Formula & Symmetry & System & Theory & Result \\
\hline
ZnHgTi$_2$O$_6$ & R3, #146 & under uniaxial strain of +2.4% in the [0001] direction & r2SCAN meta-GGA & energy relative to the unstrained structure 3.336 meV/atom; stress along the uniaxial loading direction (positive for tension) 3.943 GPa \\
ceria (cerium dioxide) & Fm$\bar{3}$m, #225 & ε$_{biax}$ = +2% in the (001) plane & LAK & energy relative to the unstrained structure 11.95 meV/atom; average in-plane normal stress (+ tensile, − compressive) 7.391 GPa \\
RbNaS & P4/nmm, #129 & [001] axis strained by +1%, remaining dimensions unchanged & r2SCAN meta-GGA & energy relative to the unstrained structure 0.130 meV/atom; stress along the uniaxial loading direction (positive for tension) 0.372 GPa \\
wurtzite magnesium selenide & - & ε$_{biax}$ = -0.75% in the (11$\bar{2}$0) plane & BEEF-vdW & energy relative to the unstrained structure 0.680 meV/atom; average in-plane normal stress (+ tensile, − compressive) -0.511 GPa \\
Li$_2$MgZnN$_2$ & R3m, #160 & shear strain of +3% between the [11$\bar{2}$0] and [1$\bar{1}$00] directions & r2SCAN+D4 & energy relative to the unstrained structure 2.572 meV/atom; shear stress 2.809 GPa \\
ordered MgS$_{0.8}$Te$_{0.2}$ & I$\bar{4}$m2, #119 & (001)-plane biaxial strain: +2%, cell clamped out of plane & DFT-LDA & energy relative to the unstrained structure 7.034 meV/atom; average in-plane normal stress (+ tensile, − compressive) 2.164 GPa \\
RbKSb2S4 & C2 & -0.8% biaxial strain in the (001) plane & r2SCAN meta-GGA & energy relative to the unstrained structure 0.427 meV/atom; average in-plane normal stress (+ tensile, − compressive) -0.279 GPa \\
HSbS$_2$ & C2/m, #12 & ε$_{biax}$ = +2.4% in the (010) plane & rVV10 & energy relative to the unstrained structure 2.989 meV/atom; average in-plane normal stress (+ tensile, − compressive) 0.848 GPa \\
shirokshinite (KNaMg$_2$Si$_4$O$_{10}$F$_2$) & - & under uniaxial strain of -4.5% in the [100] direction & r2SCAN meta-GGA & energy relative to the unstrained structure 16.70 meV/atom; stress along the uniaxial loading direction (positive for tension) -9.569 GPa \\
ordered Ge$_{0.125}$Si$_{0.875}$ & P$\bar{4}$m2, #115 & [001] axis strained by -4.5%, remaining dimensions unchanged & GFN1-xTB (tight binding) & energy relative to the unstrained structure 18.64 meV/atom; stress along the uniaxial loading direction (positive for tension) -6.109 GPa \\
BeCdSe$_2$ & P$\bar{4}$m2, #115 & (001)-plane biaxial strain: +1%, cell clamped out of plane & WC & energy relative to the unstrained structure 1.746 meV/atom; average in-plane normal stress (+ tensile, − compressive) 1.280 GPa \\
MnNi$_3$Ga$_2$ & P$\bar{3}$m1, #164 & ε$_{biax}$ = -1.5% in the (0001) plane & SevenNet-0 (machine-learned potential) & energy relative to the unstrained structure 4.932 meV/atom; average in-plane normal stress (+ tensile, − compressive) -4.389 GPa \\
Ag$_2$InBS$_4$ & I$\bar{4}$, #82 & ε$_{biax}$ = +3% in the (001) plane & r2SCAN+D3(BJ) & energy relative to the unstrained structure 6.744 meV/atom; average in-plane normal stress (+ tensile, − compressive) 1.769 GPa \\
Sr$_2$CN$_2$F$_2$ & P$\bar{3}$m1, #164 & [1$\bar{1}$00] axis strained by +1%, remaining dimensions unchanged & r2SCAN meta-GGA & energy relative to the unstrained structure 0.517 meV/atom; stress along the uniaxial loading direction (positive for tension) 0.974 GPa \\
Cu$_3$Sn & P6$_3$/mmc, #194 & shear strain of +0.75% between the [1$\bar{1}$00] and [11$\bar{2}$0] directions & r2SCAN+rVV10 & energy relative to the unstrained structure 0.036 meV/atom; shear stress 0.142 GPa \\
MgPb2SnS4 & P2/m & -1.2% uniaxial strain along [100] & DFT-LDA & energy relative to the unstrained structure 0.640 meV/atom; stress along the uniaxial loading direction (positive for tension) -0.745 GPa \\